Calculated properties

rev-vdW-DF2//r2SCAN+rVV10 predicts that the reaction Hf(C2H5)* + F* + C2H6(g) → Hf(C2H5)2* + HF(g) at a top Hf atom (originally bonded to 6 F; already out on the surface, 6.3 Å from its lattice site) on fluorine-terminated m-HfO2(-111) with a F surface density of 18.3 nm⁻² (in a rebuilt form of the surface, 1.31 nm² cell) (remark: not checked against measurements; the surface has many rebuilt forms, and lower ones may exist; the surface is metastable, as it has a lower form) has a reaction energy of the ligand's uptake of 2.45 eV.